First-principles data

gas-phase dissociative ionization e⁻ + SiF2(NEtMe) → SiF(NEtMe) + F⁺ + 2 e⁻ by CCSD(T)//ωB97X-D3(BJ) (remark: not checked against measurements) => thermochemical threshold at 0 K 21.78 eV